DFT results

- CdCu<sub>3</sub> (space group Pm-3m): DFT (PBEsol) density of states within about 0.2 eV of the Fermi energy 0.288 states/eV per atom, unscreened plasma energy averaged over polarisation directions 9.140 eV, (ρλ)_avg over directions 7.121 10⁻¹⁶ Ω m²
- AlTi<sub>2</sub>C (space group R3m): r2SCAN meta-GGA density of states within about 0.2 eV of the Fermi energy 0.338 states/eV per atom, ⟨v<sub>F</sub>⟩ 4.337 10⁵ m/s, unscreened plasma energy averaged over polarisation directions 3.590 eV, intraband plasma frequency ω<sub>p</sub> (E ∥ ab) 4.283 eV, free-carrier plasma energy in the c direction 1.404 eV, (ρλ)_avg over directions 19.22 10⁻¹⁶ Ω m²
- Ta2WTi (space group F-43m): DFT (PBEsol) density of states within about 0.2 eV of the Fermi energy 1.403 states/eV per atom, ⟨v<sub>F</sub>⟩ 4.872 10⁵ m/s, Voigt–Reuss–Hill shear modulus 62.32 GPa, aggregate Young's modulus Y (VRH) 169.9 GPa, c<sub>11</sub> 279.9 GPa, c<sub>12</sub> 170.6 GPa
- Al<sub>3</sub>PtZr<sub>2</sub> (space group Cmmm): TM density of states within about 0.2 eV of the Fermi energy 0.599 states/eV per atom
- Al<sub>3</sub>In<sub>2</sub>CuSc<sub>3</sub> (space group P-62m): DFT (PBEsol) density of states within about 0.2 eV of the Fermi energy 0.525 states/eV per atom, Voigt–Reuss–Hill shear modulus 46.40 GPa, aggregate Young's modulus Y (VRH) 118.2 GPa, c<sub>11</sub> 130.3 GPa, c<sub>12</sub> 63.79 GPa, c<sub>13</sub> 65.89 GPa
- quaternary Heusler MnCoNiSn (space group F-43m), +1% biaxial strain in the (001) plane, other dimensions held: AM05 density of states within about 0.2 eV of the Fermi energy 0.873 states/eV per atom, ⟨v<sub>F</sub>⟩ 3.241 10⁵ m/s, spin polarization near E<sub>F</sub> -44.34 %, largest single-site spin moment (m<sub>max</sub>) 3.354 Bohr magnetons, strain-induced change in total energy 2.767 meV/atom, mean in-plane stress σ<sub>∥</sub> (positive = tensile) 3.233 GPa
- RuWTa (space group Amm2): SG4 density of states within about 0.2 eV of the Fermi energy 0.820 states/eV per atom
- ZrY<sub>2</sub>N<sub>3</sub> (space group P-3m1), 4 GPa: r2SCAN meta-GGA density of states within about 0.2 eV of the Fermi energy 0.180 states/eV per atom
- AuLaGe (space group P-6m2): optB86b-vdW+U density of states within about 0.2 eV of the Fermi energy 0.726 states/eV per atom, ⟨v<sub>F</sub>⟩ 3.162 10⁵ m/s
- HfNb2S6 (space group P-31m): HSE06+D3(BJ) density of states within about 0.2 eV of the Fermi energy 0.382 states/eV per atom, Voigt–Reuss–Hill shear modulus 43.17 GPa, aggregate Young's modulus Y (VRH) 102.9 GPa, c<sub>11</sub> 182.0 GPa, c<sub>12</sub> 39.82 GPa, c<sub>13</sub> 10.79 GPa
- CsCl-type RuV, [111] axis strained uniaxially by +4.5%: OFR2 density of states within about 0.2 eV of the Fermi energy 1.665 states/eV per atom, ⟨v<sub>F</sub>⟩ 2.926 10⁵ m/s, strain-induced change in total energy 20.63 meV/atom, uniaxial tensile stress (negative in compression) 10.79 GPa
- WTa<sub>2</sub>SiC<sub>4</sub> (space group P3m1), (0001) in-plane biaxial strain of +0.8%: r2SCAN+SOC density of states within about 0.2 eV of the Fermi energy 0.471 states/eV per atom, strain-induced change in total energy 1.697 meV/atom, mean in-plane stress σ<sub>∥</sub> (positive = tensile) 2.639 GPa
- Al<sub>3</sub>Ru<sub>2</sub> (space group I4/mmm), [100] axis strained uniaxially by -1%: HSE06 hybrid DFT density of states within about 0.2 eV of the Fermi energy 0.182 states/eV per atom, strain-induced change in total energy 1.342 meV/atom, uniaxial tensile stress (negative in compression) -3.229 GPa
- PbSi4GeC4 (space group Cm): N12 density of states within about 0.2 eV of the Fermi energy 0.141 states/eV per atom
- Pd<sub>2</sub>MgCa<sub>2</sub> (space group Immm), (001) plane strained biaxially by +2.4%, remaining dimensions unchanged: r2SCAN meta-GGA density of states within about 0.2 eV of the Fermi energy 0.407 states/eV per atom, strain-induced change in total energy 11.63 meV/atom, mean in-plane stress σ<sub>∥</sub> (positive = tensile) 3.223 GPa
- Sc<sub>6</sub>Zn<sub>2</sub>O (space group Fm-3m), in the unit cell of Mg<sub>2</sub>Sc<sub>6</sub>O: MS0 density of states within about 0.2 eV of the Fermi energy 0.986 states/eV per atom